Calculated properties

1. La2PTe (space group R3m, rhombohedral): BEEF-vdW density of states within about 0.2 eV of the Fermi energy 0.691 states/eV per atom, ⟨vF⟩ 2.778 10⁵ m/s
2. Pd3Au2Mg (space group Cmmm): EAM (force field) (remark: doubtful: it relaxed to a cell whose proportions differ from the given one's by over 8%) average volume per atom 16.4 Å³ per atom
3. Pd3Pt3Ge8 (space group P2/m, monoclinic): r2SCAN (remark: doubtful: it includes the strain energy of another functional's geometry) enthalpy of formation -0.31 eV atom⁻¹
4. (11-20) PtNi2Si3 surface (space group R3m, rhombohedral), thickness t = 3.7 Å: HSE12 calculated Eg 0.00 eV